Computed values

Ca₆Se₃TeS₂ [C2/m, #12] by PET-OMAD-S (machine-learned potential) => Voigt–Reuss–Hill shear modulus 32.86 GPa, E_Hill 80.80 GPa, ν_VRH 0.230, longitudinal wave velocity of the polycrystalline aggregate 5.051 km/s, transverse elastic wave velocity in the polycrystal 2.993 km/s, Debye temperature (elastic) 336.4 K
Rb₂SeBr₄ [I4/mmm, #139], (110) plane strained biaxially by -1% by rSCAN => calculated bandgap energy 2.0 eV
Ba₂TiSnO₆ [Amm2, #38] by SevenNet-l3i5 (machine-learned potential) => volume 14 Å³ per atom
Ba₂MgV₂O₈ [R3̄m, #166] by PET-OMat-S+D3(BJ) (machine-learned potential) (remark: without LO-TO splitting) => maximum zone-center phonon frequency (no LO-TO splitting) 986 cm-1